{"formula": "a free-standing (001) film of 6 cation layers cut from monoclinic (P21/c) Hf0.5Zr0.5O2", "case": "Hf and Zr in alternate planes, 2×1 cell, bare, doped with 2 Ga for Hf and 1 O vacancy per 53 Å² cell, dopants in the outermost cation layer at the face with the lower vacuum level before doping", "xc": "one-shot HSE06 on r2SCAN+rVV10 orbitals and geometries", "remark": "the same calculation in r2SCAN+rVV10 missed its lab check; the doped film is only metastable with the dopants in the middle", "Ga segregation energy relative to the film center, negative when favorable [eV per Ga]": -1.024}